thermal ALD of ScSi on Sc/Si-terminated ScSi(010) (axes c < a < b) from Sc(N(CH3)2)3, then SiH4, doses: 10 Pa for 2 s then 100 Pa for 10 s, with 5 s purges | a mean-field microkinetic model on optB88-vdW//rev-vdW-DF2 (worse than guessing on published processes) (remark: this model missed its lab check; the model has no silicide that is richer in Si; growth from the precursor alone may be false; the model has no sink for the precursor's carbon, so any that stays limits growth; saturation is unsure, as dense layers rebuild the surface; no growth of ScSi, with solid SiC favoured; that may be false, as this functional puts deposition too far uphill) | net Sc deposition per ALD cycle at 100 °C: 0.00 atoms/nm² | net Sc deposition per ALD cycle at 200 °C: 0.00 atoms/nm² | net Sc deposition per ALD cycle at 300 °C: 0.00 atoms/nm²